Simulation summary

r2SCAN+rVV10 predicts that In5GaBr6 (C2/m) has an E_f of -0.64 eV per atom.

r2SCAN+U predicts that CoAm₂O₄ (P1̄, triclinic) has an E_f of -2.58 eV per atom.

r2SCAN+rVV10 predicts that C₇H₅AgN₄ (P2₁/c, monoclinic) has an E_f of 0.13 eV per atom.

r2SCAN predicts that Y₂VCoSi₂C (Cm, monoclinic) has an E_f of -0.69 eV per atom.

r2SCAN predicts that La5CuAg4 (P4/mmm) has an E_f of -0.23 eV per atom.

r2SCAN predicts that Pt3Ga2Sb (Cmcm) has an E_f of -0.61 eV per atom.

r2SCAN gives CaY₂Si₃O₁₀ (P1̄, triclinic) an E_f of -3.43 eV per atom.

r2SCAN predicts that SrLa₂Ag₃ (P4/mmm, tetragonal) has an E_f of -0.26 eV per atom.

r2SCAN gives Y₃MgAu₂ (P4/mmm, tetragonal) an E_f of -0.65 eV per atom.

r2SCAN predicts that Nb₅Cu (Cmmm, orthorhombic) has an E_f of 0.07 eV per atom.

r2SCAN+rVV10 predicts that MgHfCl6 (P-31c) has an E_f of -2.21 eV per atom.

r2SCAN gives MgHf₂Cu₂ (P4/mbm, tetragonal) an E_f of -0.11 eV per atom.